Relaxed structures from a DFT study of these cases:
- N on Si's site with added H near the interface of Si4O5N2 on Si(001)
- N on Si's site near the interface of Si4O5N2 on Si(001)

They can include metastable forms and reference structures, such as a clean host or a free molecule. Learned potentials proposed many of the starting structures, and made any amorphous part.

A periodic cell (H7N23O54Si153, charge +2), relaxed in r2SCAN:
237
Lattice="11.5491 0 0 0 11.5491 0 -0.5436 -0.5228 28.8671" pbc="T T T"
O 10.912 7.278 0.176
O 0.391 11.346 0.32
O 3.303 11.318 0.338
Si 10.297 11.418 0.511
Si 2.195 3.539 0.648
Si 9.3 3.829 0.589
O 5.15 6.009 0.599
Si 4.946 11.239 0.622
Si 4.575 7.522 0.652
Si 5.193 3.263 0.824
Si 9.466 7.435 1.005
Si 2.271 7.571 1.004
Si 1.845 11.338 1.127
Si 9.564 1.776 1.871
O 5.541 8.052 1.858
Si 5.467 5.215 2.035
Si 1.789 5.51 2.014
Si 9.548 9.57 1.963
Si 5.482 1.441 2.147
Si 1.839 1.813 2.243
Si 9.375 5.505 2.242
Si 5.529 9.648 2.283
Si 1.815 9.401 2.373
Si 7.557 1.702 3.311
Si 11.406 5.538 3.429
Si 7.38 5.586 3.421
Si 7.609 9.639 3.388
Si 11.382 1.832 3.463
Si 3.641 5.544 3.499
Si 11.338 9.441 3.511
Si 3.696 1.706 3.641
Si 3.682 9.55 3.734
Si 7.493 7.596 4.693
Si 7.473 3.653 4.77
Si 11.346 7.483 4.801
Si 11.387 11.399 4.829
Si 3.69 3.677 4.918
Si 11.396 3.701 4.891
Si 3.69 7.495 4.864
Si 7.555 11.44 4.855
Si 3.633 11.423 5.057
Si 9.398 7.518 6.123
Si 9.412 3.679 6.163
Si 1.726 7.517 6.171
Si 5.633 7.538 6.169
Si 9.472 11.424 6.197
Si 1.775 3.675 6.281
Si 5.597 3.672 6.258
Si 1.708 11.373 6.319
Si 5.611 11.374 6.27
Si 9.418 5.613 7.516
Si 9.438 9.459 7.497
Si 5.614 1.742 7.602
Si 1.723 1.751 7.629
Si 9.452 1.775 7.571
Si 1.734 5.662 7.611
Si 5.607 5.665 7.597
Si 1.74 9.377 7.615
Si 5.571 9.394 7.611
Si 3.677 1.708 8.919
Si 7.532 1.742 8.938
Si 7.535 5.592 8.917
Si 11.33 5.62 8.922
Si 7.529 9.484 8.889
Si 11.34 9.479 8.896
Si 11.358 1.769 8.961
Si 3.655 5.787 9.015
Si 3.651 9.208 9.052
N 3.646 7.531 10.207
Si -0.136 7.583 10.236
Si 7.48 7.556 10.2
Si -0.175 -0.171 10.308
Si 7.535 -0.175 10.316
Si -0.183 3.689 10.291
Si 3.667 3.691 10.27
Si 7.517 3.665 10.269
Si 3.652 11.277 10.307
Si 5.259 7.339 11.168
Si 1.968 7.544 11.458
Si 5.57 -0.107 11.646
Si 1.761 3.64 11.633
Si 5.588 3.648 11.611
Si 9.429 3.645 11.611
Si 9.444 7.606 11.623
Si 1.76 -0.167 11.686
Si 9.46 -0.148 11.68
H 5.313 8.551 12.246
Si 9.461 5.623 12.822
Si 5.44 5.658 12.79
Si 1.804 5.615 12.88
Si 5.556 1.776 13.043
Si 9.441 1.77 13.05
Si 1.881 9.428 12.992
Si 1.743 1.753 13.064
Si 9.462 9.499 13.057
Si 5.595 9.823 13.326
Si 7.465 5.864 13.961
Si -0.198 5.491 14.187
Si 3.662 5.687 14.318
Si -0.109 9.383 14.339
Si -0.187 1.708 14.432
Si 3.66 1.829 14.447
Si 7.485 1.767 14.383
Si 3.658 9.491 14.597
Si 7.621 9.661 14.568
Si 7.284 3.934 15.233
Si -0.123 7.371 15.519
Si 7.509 7.564 15.587
Si -0.165 -0.256 15.773
Si -0.263 3.642 15.784
Si 3.593 3.825 15.756
Si 3.716 -0.055 15.856
Si 3.727 7.479 15.895
Si 7.634 0.044 16.076
Si 9.051 3.9 16.695
Si 5.61 4.471 16.797
Si 9.482 7.095 16.768
Si 1.667 6.892 16.946
Si 1.72 0.193 17.05
H 1.673 1.69 17.022
Si 5.775 6.82 16.964
Si 1.681 4.385 17.075
Si 5.582 -0.024 17.324
N 9.291 5.442 17.397
Si 9.701 -0.035 17.474
O 8.284 2.771 17.687
O 1.358 7.872 18.226
O 5.372 10.121 18.201
O 6.057 3.971 18.325
N 5.644 1.371 18.41
N 9.762 7.647 18.396
O 9.466 10.241 18.445
O 10.266 1.132 18.506
O 1.963 3.704 18.541
O 6.292 6.987 18.506
Si 6.912 2.608 18.578
Si 9.702 6.018 18.944
Si 1.85 -0.045 19.389
O 11.14 5.466 19.447
Si 9.382 8.946 19.42
O 3.418 8.679 19.537
N 3.57 -0.09 19.598
Si 4.434 9.949 19.551
Si 1.811 8.387 19.694
Si 4.542 1.343 19.789
Si 7.14 7.066 19.898
Si 10.872 1.33 20.032
N 1.05 1.492 19.956
Si 1.922 3.047 20.038
N 7.798 8.67 20.013
O 7.449 2.301 20.059
N 8.489 5.929 20.117
N 1.195 10.001 20.069
N 3.486 2.537 20.568
O 1.364 7.11 20.671
O 10.377 9.028 20.747
O 7.564 -0.303 20.793
Si 0.445 5.714 20.819
O 5.413 9.713 20.81
O 10.596 -0.007 20.884
O 10.158 2.512 20.882
H 6.134 6.832 20.933
O 1.323 4.305 20.964
Si 7.018 9.748 21.078
Si 7.07 1.191 21.212
Si -0.107 10.2 21.188
N 5.388 1.189 21.322
Si 9.018 5.654 21.733
N 10.752 5.882 22.028
H 2.936 0.518 22.077
Si 3.901 1.621 22.077
O 8.633 4.161 22.213
Si 9.268 2.681 22.26
O 8.011 1.661 22.434
O 8.096 6.707 22.545
O 7.317 9.275 22.608
O 0.521 10.385 22.677
Si 7.23 7.82 23.327
O 5.644 7.43 23.372
O 3.967 2.045 23.648
O 10.188 2.446 23.556
Si 10.961 6.165 23.726
H 1.219 4.689 23.762
O 10.8 7.746 24.087
Si 1.006 10.895 24.172
H 7.073 4.372 24.346
N 0.857 5.456 24.316
O 3.229 8.091 24.342
O 2.517 -0.064 24.358
O 9.64 5.532 24.45
O 0.058 0.56 24.643
Si 4.708 7.509 24.692
Si 3.587 1.036 24.914
Si 10.484 1.673 24.944
N 7.839 7.746 24.927
N 0.881 9.486 25.132
N 7.11 4.947 25.176
Si 8.385 6.081 25.321
O 4.915 0.263 25.426
O 4.601 6.024 25.379
Si 10.909 8.757 25.36
Si 2.197 8.499 25.547
O 9.793 9.918 25.46
O 9.202 0.926 25.597
N 5.382 8.614 25.83
O 10.983 2.794 25.983
Si 1.347 5.544 25.971
Si 7.064 8.829 26.044
N 7.275 10.55 26.036
O 3.032 1.948 26.131
Si 5.732 5.141 26.171
O 1.806 7.073 26.218
Si 8.899 11.025 26.253
O 2.476 4.467 26.407
Si 5.933 -0.085 26.657
O 10.885 7.914 26.737
O 2.957 9.37 26.668
N 5.099 3.668 26.805
N 8.872 6.148 26.949
Si 3.404 3.28 27.012
N 0.006 5.25 27.024
Si 4.455 9.096 27.176
O 6.493 1.292 27.308
Si -0.401 3.611 27.358
O 6.291 6.025 27.428
Si 10.46 6.507 27.433
O 7.458 8.376 27.563
O 9.217 -0.504 27.854
Si 6.082 2.745 27.93
Si 7.625 6.788 27.948
N 5.098 10.536 27.889
O 0.719 2.813 28.201
O 4.386 7.89 28.238
O 9.897 3.58 28.355
O 7.431 3.429 28.508
H 1.204 7.298 28.52
N 3.189 2.968 28.734

A periodic cell (H7N23O54Si153, charge +2), relaxed in r2SCAN:
237
Lattice="11.5491 0 0 0 11.5491 0 -0.5436 -0.5228 28.8671" pbc="T T T"
O 10.912 7.277 0.175
O 0.394 11.349 0.321
O 3.305 11.321 0.339
Si 10.3 11.419 0.513
Si 9.301 3.83 0.589
O 5.152 6.01 0.598
Si 4.949 11.241 0.621
Si 2.199 3.541 0.65
Si 4.577 7.523 0.652
Si 5.196 3.265 0.823
Si 9.466 7.435 1.005
Si 2.274 7.572 1.005
Si 1.847 11.341 1.128
Si 9.568 1.778 1.872
O 5.544 8.053 1.857
Si 5.471 5.217 2.034
Si 1.793 5.512 2.015
Si 9.552 9.57 1.963
Si 5.487 1.443 2.145
Si 1.844 1.815 2.247
Si 9.377 5.506 2.242
Si 5.533 9.65 2.281
Si 1.819 9.403 2.373
Si 7.561 1.702 3.311
Si 11.409 5.54 3.428
Si 7.383 5.588 3.422
Si 7.613 9.641 3.387
Si 11.386 1.837 3.465
Si 3.646 5.546 3.499
Si 11.342 9.442 3.512
Si 3.704 1.708 3.642
Si 3.687 9.552 3.734
Si 7.497 7.599 4.693
Si 7.475 3.652 4.768
Si 11.351 7.482 4.801
Si 11.39 11.403 4.828
Si 3.698 3.679 4.918
Si 11.398 3.707 4.895
Si 3.697 7.497 4.864
Si 7.559 11.441 4.856
Si 3.643 11.424 5.057
Si 9.403 7.519 6.122
Si 9.412 3.682 6.163
Si 1.732 7.516 6.168
Si 5.639 7.542 6.17
Si 9.476 11.425 6.197
Si 1.783 3.68 6.279
Si 5.605 3.674 6.261
Si 1.714 11.38 6.312
Si 5.617 11.372 6.276
Si 9.405 5.616 7.517
Si 9.437 9.461 7.497
Si 5.617 1.742 7.603
Si 1.726 1.756 7.625
Si 9.448 1.777 7.57
Si 1.764 5.666 7.617
Si 5.633 5.668 7.595
Si 1.752 9.382 7.601
Si 5.582 9.392 7.622
Si 3.675 1.712 8.915
Si 7.532 1.746 8.943
Si 7.54 5.616 8.945
Si 11.337 5.602 8.893
Si 7.541 9.477 8.904
Si 11.353 9.49 8.878
Si 11.358 1.769 8.955
Si 3.7 5.797 9.021
Si 3.649 9.21 9.051
N 3.662 7.527 10.21
Si -0.138 7.574 10.188
Si 7.476 7.571 10.248
Si -0.195 -0.169 10.308
Si 7.513 -0.173 10.313
Si -0.181 3.688 10.287
Si 3.692 3.696 10.266
Si 7.518 3.67 10.27
Si 3.662 11.281 10.303
Si 2.047 7.301 11.205
Si 5.342 7.591 11.426
Si 1.775 3.639 11.612
Si 9.432 3.644 11.608
Si 5.598 3.657 11.626
Si 9.471 7.604 11.618
Si 5.559 -0.166 11.662
Si 1.752 -0.097 11.666
Si 9.44 -0.149 11.677
H 2.154 8.547 12.211
Si 9.473 5.622 12.818
Si 5.474 5.693 12.781
Si 1.846 5.589 12.882
Si 5.556 1.747 13.021
Si 9.432 1.768 13.048
Si 5.53 9.472 13.023
Si 9.424 9.495 13.049
Si 1.745 1.79 13.078
Si 1.815 9.773 13.291
Si 7.484 5.841 13.978
Si -0.18 5.507 14.169
Si 3.706 5.691 14.317
Si -0.195 1.728 14.429
Si 7.473 1.746 14.376
Si 3.676 1.832 14.444
Si -0.213 9.42 14.422
Si 7.509 9.601 14.46
Si 3.759 9.497 14.599
Si 7.29 3.909 15.232
Si -0.118 7.367 15.53
Si 7.514 7.559 15.577
Si -0.183 -0.205 15.81
Si -0.256 3.661 15.78
Si 3.601 3.827 15.752
Si 3.743 -0.053 15.851
Si 3.726 7.482 15.894
Si 7.603 -0.013 16.027
Si 9.052 3.896 16.695
Si 5.618 4.466 16.795
Si 9.476 7.093 16.77
Si 1.742 0.179 17.046
H 1.716 1.678 17.024
Si 5.781 6.814 16.957
Si 1.676 6.893 16.95
Si 1.689 4.387 17.071
Si 5.59 -0.029 17.326
N 9.283 5.44 17.396
Si 9.669 -0.03 17.482
O 8.291 2.764 17.689
O 1.358 7.872 18.229
O 5.37 10.116 18.201
O 6.062 3.964 18.323
N 5.654 1.363 18.413
N 9.763 7.644 18.396
O 9.459 10.236 18.443
O 10.234 1.131 18.522
O 1.962 3.701 18.536
O 6.295 6.984 18.5
Si 6.918 2.603 18.579
Si 9.7 6.014 18.943
Si 1.849 -0.049 19.387
O 11.138 5.462 19.445
Si 9.379 8.942 19.421
O 3.417 8.676 19.541
N 3.57 -0.092 19.598
Si 4.433 9.947 19.552
Si 1.81 8.385 19.697
Si 4.544 1.339 19.788
N 1.044 1.488 19.948
Si 7.138 7.063 19.896
Si 10.865 1.328 20.037
Si 1.919 3.043 20.032
N 7.796 8.667 20.014
O 7.451 2.302 20.064
N 8.487 5.926 20.117
N 1.193 9.999 20.069
N 3.483 2.533 20.563
O 1.362 7.106 20.671
O 10.376 9.026 20.746
O 7.564 -0.304 20.794
Si 0.443 5.71 20.817
O 5.412 9.712 20.811
O 10.595 -0.009 20.892
O 10.159 2.512 20.892
H 6.13 6.828 20.928
O 1.321 4.301 20.959
Si 7.017 9.747 21.078
Si 7.07 1.19 21.214
Si -0.108 10.198 21.19
N 5.388 1.188 21.322
Si 9.016 5.653 21.733
N 10.751 5.879 22.027
H 2.934 0.517 22.076
Si 3.899 1.62 22.075
O 8.628 4.161 22.216
Si 9.265 2.681 22.265
O 8.009 1.659 22.438
O 8.095 6.707 22.544
O 7.317 9.275 22.608
O 0.524 10.379 22.677
Si 7.23 7.82 23.326
O 5.643 7.43 23.371
O 3.965 2.045 23.646
O 10.183 2.45 23.563
Si 10.961 6.164 23.725
H 1.214 4.683 23.764
O 10.802 7.746 24.086
Si 1.007 10.893 24.172
H 7.073 4.375 24.343
N 0.857 5.454 24.315
O 3.229 8.092 24.342
O 2.517 -0.064 24.359
O 9.64 5.533 24.449
O 0.056 0.559 24.639
Si 4.708 7.51 24.692
Si 3.587 1.036 24.913
Si 10.485 1.672 24.947
N 7.839 7.747 24.927
N 0.881 9.486 25.133
N 7.11 4.948 25.175
Si 8.385 6.081 25.321
O 4.916 0.264 25.424
O 4.601 6.026 25.379
Si 10.909 8.756 25.36
Si 2.197 8.499 25.547
O 9.794 9.917 25.461
O 9.204 0.926 25.603
N 5.382 8.615 25.829
O 10.99 2.791 25.987
Si 1.347 5.543 25.97
Si 7.064 8.829 26.043
N 7.276 10.55 26.036
O 3.034 1.948 26.131
Si 5.733 5.142 26.17
O 1.806 7.073 26.217
Si 8.9 11.024 26.255
O 2.477 4.466 26.406
Si 5.934 -0.084 26.655
O 10.886 7.912 26.737
O 2.958 9.369 26.668
N 5.1 3.669 26.804
N 8.873 6.147 26.949
Si 3.405 3.281 27.012
N 0.007 5.249 27.025
Si 4.455 9.097 27.175
O 6.494 1.293 27.307
Si -0.398 3.61 27.36
O 6.292 6.026 27.427
Si 10.461 6.506 27.432
O 7.459 8.376 27.562
Si 6.084 2.746 27.928
Si 7.626 6.788 27.947
N 5.099 10.537 27.887
O 9.218 11.041 27.856
O 0.721 2.813 28.206
O 4.387 7.891 28.237
O 9.898 3.58 28.355
O 7.433 3.429 28.506
H 1.206 7.299 28.522
N 3.192 2.969 28.734

A periodic cell (H7N23O54Si153), relaxed in r2SCAN:
237
Lattice="11.5491 0 0 0 11.5491 0 -0.5436 -0.5228 28.8671" pbc="T T T"
O 10.91 7.281 0.169
O 0.395 11.316 0.308
O 3.303 11.292 0.334
Si 10.3 11.391 0.511
Si 9.303 3.815 0.595
O 5.149 6 0.598
Si 4.947 11.228 0.635
Si 2.196 3.532 0.662
Si 4.574 7.512 0.658
Si 5.193 3.259 0.837
Si 9.468 7.427 1.014
Si 2.274 7.56 1.025
Si 1.845 11.319 1.13
Si 9.563 1.743 1.841
O 5.562 8.048 1.837
Si 5.469 5.213 2.046
Si 1.794 5.498 2.033
Si 9.552 9.554 1.982
Si 5.484 1.429 2.146
Si 1.837 1.794 2.243
Si 9.378 5.497 2.244
Si 5.536 9.636 2.297
Si 1.819 9.393 2.392
Si 7.576 1.671 3.293
Si 11.363 1.801 3.445
Si 11.405 5.527 3.442
Si 7.386 5.574 3.431
Si 7.613 9.617 3.412
Si 3.649 5.53 3.518
Si 11.343 9.416 3.533
Si 3.696 1.685 3.643
Si 3.691 9.527 3.751
Si 7.495 3.614 4.742
Si 7.486 7.578 4.728
Si 11.365 7.466 4.836
Si 11.393 11.383 4.84
Si 3.698 3.647 4.919
Si 11.373 3.663 4.864
Si 3.698 7.481 4.895
Si 7.562 11.428 4.865
Si 3.644 11.405 5.07
Si 9.406 7.507 6.143
Si 1.739 3.637 6.228
Si 5.644 3.634 6.214
Si 9.412 3.685 6.173
Si 1.743 7.466 6.22
Si 5.632 7.491 6.219
Si 9.478 11.421 6.211
Si 1.716 11.339 6.335
Si 5.622 11.344 6.293
Si 9.446 9.456 7.514
Si 1.723 1.742 7.611
Si 5.625 1.734 7.593
Si 9.453 1.78 7.581
Si 1.795 5.555 7.592
Si 5.586 5.564 7.577
Si 9.416 5.619 7.559
Si 1.769 9.352 7.654
Si 5.577 9.373 7.653
Si 3.678 1.769 8.902
Si 7.531 1.762 8.948
Si -0.166 5.626 8.904
Si 7.5 5.626 8.932
Si 7.545 9.489 8.917
Si 11.354 9.486 8.91
Si 11.368 1.782 8.963
Si 3.684 5.738 8.981
Si 3.668 9.354 9.128
Si 3.68 3.716 10.193
Si -0.173 -0.153 10.317
Si 7.519 -0.152 10.325
Si 3.66 -0.122 10.279
Si -0.169 3.709 10.292
Si 7.513 3.693 10.275
Si -0.087 7.589 10.251
Si 7.454 7.586 10.264
N 3.675 8.381 10.845
H 3.659 9.237 11.427
Si 5.391 7.73 11.545
Si 1.798 3.683 11.603
Si 5.565 3.699 11.595
Si 9.435 3.662 11.604
Si 9.47 7.619 11.605
Si 1.951 7.67 11.571
Si 1.765 -0.125 11.695
Si 5.561 -0.121 11.672
Si 9.454 -0.137 11.681
Si 9.471 5.641 12.819
Si 5.451 5.74 12.765
Si 1.839 5.657 12.871
Si 5.558 1.801 13.016
Si 9.439 1.787 13.048
Si 1.747 1.805 13.055
Si 1.786 9.508 13.101
Si 9.444 9.507 13.06
Si 5.615 9.556 13.122
Si 7.467 5.854 13.96
Si -0.174 5.522 14.169
Si 3.693 5.703 14.318
Si -0.185 1.747 14.425
Si 3.67 1.844 14.436
Si 7.475 1.775 14.374
Si -0.173 9.451 14.405
Si 3.706 9.504 14.538
Si 7.561 9.656 14.511
Si 7.297 3.934 15.235
Si -0.124 7.395 15.52
Si 7.516 7.575 15.569
Si 3.606 3.835 15.748
Si -0.19 -0.193 15.805
Si 3.728 -0.062 15.823
Si -0.255 3.678 15.776
Si 3.73 7.513 15.874
Si 7.617 0.028 16.046
Si 9.056 3.912 16.692
Si 5.617 4.483 16.791
Si 9.479 7.108 16.757
Si 5.775 6.833 16.943
Si 1.681 6.911 16.927
Si 1.739 0.204 17.029
H 1.717 1.702 17.043
Si 1.694 4.404 17.058
Si 5.578 -0.014 17.304
N 9.283 5.457 17.399
Si 9.673 -0.005 17.475
O 8.296 2.788 17.706
O 1.361 7.874 18.228
O 5.37 10.138 18.207
O 6.058 3.982 18.33
N 5.647 1.378 18.41
N 9.761 7.661 18.396
O 10.231 1.15 18.536
O 1.963 3.729 18.54
O 6.289 7.003 18.498
O 9.464 10.263 18.454
Si 6.914 2.62 18.572
Si 9.699 6.033 18.935
Si 1.845 -0.032 19.363
O 11.134 5.477 19.449
Si 9.38 8.961 19.412
Si 4.43 9.965 19.547
N 3.564 -0.077 19.605
O 3.415 8.692 19.551
Si 1.807 8.398 19.686
Si 4.541 1.353 19.778
Si 7.138 7.079 19.881
Si 10.867 1.344 20.038
N 1.044 1.507 19.951
Si 1.918 3.06 20.024
N 7.797 8.682 20.014
O 7.442 2.313 20.064
N 8.488 5.942 20.115
N 1.189 10.013 20.059
N 3.481 2.548 20.565
O 1.358 7.124 20.676
O 10.371 9.043 20.748
O 7.563 -0.294 20.808
Si 0.443 5.725 20.813
O 5.409 9.726 20.812
O 10.602 0.012 20.908
O 10.159 2.525 20.902
H 6.14 6.846 20.926
O 1.322 4.317 20.965
Si 7.013 9.755 21.075
Si 7.062 1.202 21.21
Si -0.106 10.21 21.18
N 5.381 1.196 21.321
Si 9.015 5.663 21.725
N 10.75 5.884 22.027
H 2.922 0.529 22.075
Si 3.892 1.627 22.067
O 8.626 4.173 22.219
Si 9.258 2.691 22.266
O 7.998 1.674 22.438
O 8.097 6.71 22.55
O 7.307 9.277 22.609
O 0.528 10.378 22.674
Si 7.226 7.821 23.324
O 5.64 7.425 23.372
O 3.964 2.044 23.644
O 10.167 2.454 23.572
H 1.23 4.7 23.749
Si 10.958 6.161 23.722
O 10.803 7.745 24.079
Si 1.004 10.894 24.166
H 7.068 4.38 24.337
N 0.854 5.45 24.314
O 3.227 8.083 24.34
O 2.513 -0.061 24.36
O 9.64 5.535 24.453
O 0.051 0.559 24.631
Si 4.706 7.503 24.695
Si 3.585 1.038 24.913
Si 10.479 1.671 24.95
N 7.833 7.747 24.925
N 0.879 9.486 25.128
N 7.108 4.946 25.174
Si 8.382 6.082 25.322
O 4.91 0.26 25.426
O 4.6 6.017 25.378
Si 10.906 8.754 25.352
O 9.788 9.914 25.439
Si 2.194 8.497 25.544
O 9.202 0.918 25.606
N 5.375 8.608 25.831
O 10.989 2.785 25.99
Si 1.344 5.539 25.971
Si 7.056 8.824 26.046
N 7.269 10.545 26.032
O 3.031 1.951 26.128
Si 5.732 5.135 26.175
O 1.801 7.071 26.213
Si 8.897 11.012 26.252
O 2.476 4.465 26.406
Si 5.926 -0.092 26.662
O 10.88 7.911 26.727
O 2.956 9.371 26.659
N 5.098 3.663 26.807
N 8.869 6.149 26.947
Si 3.402 3.278 27.023
N 0.001 5.247 27.018
Si 4.448 9.088 27.182
O 6.485 1.287 27.308
Si -0.399 3.608 27.365
O 6.293 6.023 27.425
Si 10.457 6.506 27.432
O 7.453 8.371 27.562
O 9.225 11.002 27.844
Si 6.079 2.739 27.942
N 5.096 10.524 27.89
Si 7.626 6.785 27.957
O 0.725 2.817 28.204
O 4.365 7.869 28.224
O 9.894 3.582 28.35
O 7.437 3.419 28.499
H 1.211 7.283 28.537
N 3.19 2.962 28.736

A periodic cell (H7N23O54Si153, charge -2), relaxed in r2SCAN:
237
Lattice="11.5491 0 0 0 11.5491 0 -0.5436 -0.5228 28.8671" pbc="T T T"
O 10.928 7.279 0.155
O 0.431 11.303 0.279
O 3.326 11.281 0.323
Si 10.336 11.376 0.503
Si 9.327 3.804 0.58
O 5.162 6.001 0.594
Si 4.967 11.23 0.644
Si 2.208 3.54 0.672
Si 4.588 7.513 0.66
Si 5.202 3.262 0.843
Si 9.492 7.424 1.019
Si 2.292 7.563 1.036
Si 1.869 11.316 1.126
Si 9.597 1.728 1.801
O 5.596 8.056 1.816
Si 5.489 5.216 2.049
Si 1.817 5.5 2.045
Si 9.585 9.552 1.987
Si 5.503 1.432 2.147
Si 1.859 1.793 2.236
Si 9.409 5.484 2.235
Si 5.565 9.637 2.3
Si 1.843 9.398 2.4
Si 7.622 1.685 3.246
Si 11.382 1.784 3.427
Si 11.428 5.52 3.449
Si 7.418 5.567 3.424
Si 7.643 9.617 3.411
Si 3.674 5.534 3.529
Si 11.37 9.409 3.547
Si 3.71 1.694 3.65
Si 3.719 9.528 3.757
Si 7.51 3.599 4.727
Si 7.523 7.569 4.726
Si 7.628 -0.086 4.821
Si 11.386 3.639 4.847
Si 11.442 11.381 4.847
Si 3.711 3.655 4.937
Si 3.725 7.484 4.91
Si 11.404 7.458 4.853
Si 3.675 11.411 5.073
Si 1.732 3.629 6.23
Si 5.672 3.663 6.216
Si 9.425 3.674 6.157
Si 5.673 7.511 6.215
Si 9.44 7.503 6.151
Si 5.702 11.421 6.223
Si 9.524 11.42 6.205
Si 1.778 7.468 6.253
Si 1.757 11.311 6.367
Si 9.424 5.598 7.549
Si 5.718 9.475 7.537
Si 9.541 9.459 7.517
Si 1.739 1.735 7.618
Si 5.629 1.763 7.599
Si 9.469 1.777 7.578
Si 1.783 5.535 7.599
Si 5.587 5.579 7.578
Si 1.898 9.335 7.719
Si 3.68 1.773 8.935
Si 7.541 1.767 8.945
Si 7.511 5.629 8.924
Si 11.366 5.615 8.923
Si 3.67 5.699 8.949
Si -0.113 9.433 8.941
Si 7.631 9.499 8.894
Si 11.376 1.759 8.968
Si 3.931 9.473 9.064
Si 3.649 3.721 10.198
Si 7.552 7.591 10.25
Si -0.155 -0.183 10.318
Si 3.682 -0.118 10.294
Si 7.537 -0.149 10.319
Si -0.182 3.687 10.296
Si 7.498 3.699 10.274
Si -0.183 7.547 10.317
N 4.319 8.323 10.311
H 3.418 7.883 10.657
Si 5.56 7.866 11.427
Si 1.765 3.661 11.631
Si 5.542 3.747 11.592
Si 9.416 3.657 11.609
Si 9.442 7.61 11.621
Si 1.777 -0.203 11.696
Si 5.576 -0.094 11.674
Si 9.464 -0.149 11.683
Si 1.694 7.486 11.683
Si 5.396 5.845 12.678
Si 9.418 5.627 12.845
Si 1.729 1.748 13.043
Si 5.554 1.832 13.004
Si 1.652 5.579 12.977
Si 9.425 1.777 13.05
Si 1.759 9.401 13.06
Si 9.437 9.501 13.074
Si 5.626 9.574 13.103
Si 7.385 5.846 13.94
Si 11.26 5.416 14.274
Si 3.634 5.702 14.258
Si -0.205 1.72 14.437
Si 3.657 1.83 14.42
Si 7.459 1.778 14.379
Si -0.165 9.443 14.401
Si 3.689 9.468 14.486
Si 7.545 9.662 14.516
Si 7.274 3.936 15.242
Si -0.154 7.374 15.507
Si 7.494 7.568 15.56
Si 3.583 3.836 15.715
Si -0.232 -0.218 15.819
Si 3.711 -0.096 15.79
Si 11.229 3.609 15.846
Si 3.707 7.492 15.844
Si 7.601 0.024 16.051
Si 9.021 3.893 16.713
Si 9.458 7.103 16.749
Si 5.581 4.475 16.786
Si 5.75 6.823 16.931
Si 1.659 6.892 16.901
Si 1.722 0.192 17.004
H 1.72 1.69 17.049
Si 1.671 4.383 17.041
Si 5.552 -0.026 17.29
N 9.255 5.451 17.405
Si 9.645 0.002 17.483
O 8.247 2.788 17.74
O 1.352 7.849 18.221
O 5.347 10.133 18.216
O 5.997 3.975 18.343
N 5.615 1.361 18.422
N 9.738 7.658 18.403
O 1.969 3.731 18.541
O 6.261 6.997 18.499
O 9.446 10.271 18.479
O 10.188 1.151 18.568
Si 6.861 2.621 18.583
Si 9.677 6.029 18.928
Si 1.82 -0.04 19.335
Si 9.362 8.958 19.411
O 11.109 5.465 19.45
Si 4.407 9.956 19.549
N 3.534 -0.091 19.622
O 3.395 8.681 19.567
Si 1.785 8.386 19.669
Si 4.514 1.334 19.781
N 1.024 1.503 19.948
Si 7.117 7.075 19.871
Si 10.849 1.34 20.048
Si 1.903 3.054 20.013
N 7.778 8.677 20.019
N 1.161 10.002 20.039
O 7.385 2.327 20.086
N 8.468 5.938 20.118
N 3.461 2.539 20.572
O 1.336 7.118 20.676
O 7.54 -0.293 20.817
Si 0.427 5.716 20.802
O 10.348 9.041 20.761
O 5.388 9.719 20.818
O 10.599 0.014 20.938
O 10.139 2.52 20.919
H 6.132 6.841 20.93
O 1.306 4.31 20.964
Si 6.993 9.753 21.072
Si 7.028 1.201 21.217
Si -0.116 10.201 21.173
N 5.348 1.172 21.336
Si 9.001 5.658 21.719
N 10.737 5.872 22.024
H 2.876 0.537 22.089
Si 3.861 1.62 22.067
O 8.606 4.173 22.231
Si 9.231 2.687 22.272
O 7.969 1.673 22.448
O 8.097 6.707 22.56
O 7.293 9.278 22.61
O 0.543 10.356 22.664
Si 7.224 7.822 23.322
O 5.64 7.417 23.375
O 3.948 2.043 23.645
O 10.139 2.456 23.582
H 1.261 4.73 23.718
Si 10.957 6.156 23.711
O 10.805 7.743 24.06
Si 1.009 10.884 24.151
H 7.071 4.388 24.332
N 0.858 5.452 24.302
O 3.232 8.081 24.338
O 2.515 -0.07 24.369
O 9.646 5.536 24.461
O 0.05 0.553 24.597
Si 4.711 7.503 24.699
Si 3.588 1.035 24.916
Si 10.487 1.665 24.944
N 7.834 7.749 24.924
N 0.883 9.481 25.121
N 7.112 4.949 25.172
Si 8.385 6.086 25.322
Si 10.909 8.749 25.335
O 4.919 0.26 25.42
O 4.606 6.017 25.383
O 9.792 9.91 25.412
Si 2.199 8.496 25.543
O 9.22 0.913 25.619
N 5.378 8.612 25.829
O 11.032 2.77 25.977
Si 1.352 5.536 25.959
Si 7.059 8.824 26.047
N 7.278 10.545 26.027
O 3.039 1.946 26.134
Si 5.74 5.134 26.18
O 1.811 7.067 26.206
Si 8.909 11 26.249
O 2.484 4.459 26.388
Si 5.933 -0.092 26.661
O 10.886 7.905 26.708
O 2.962 9.374 26.652
N 5.107 3.663 26.803
N 8.874 6.154 26.943
Si 3.41 3.279 27.026
N 0.007 5.245 26.998
Si 4.452 9.09 27.185
O 6.491 1.29 27.299
Si -0.383 3.604 27.352
O 6.306 6.025 27.424
Si 10.466 6.502 27.422
O 7.457 8.371 27.56
O 9.254 10.961 27.831
Si 6.085 2.738 27.95
N 5.107 10.524 27.884
Si 7.638 6.786 27.966
O 0.735 2.83 28.209
O 4.365 7.862 28.211
O 9.886 3.577 28.298
O 7.446 3.416 28.497
H 1.232 7.281 28.543
N 3.199 2.97 28.733
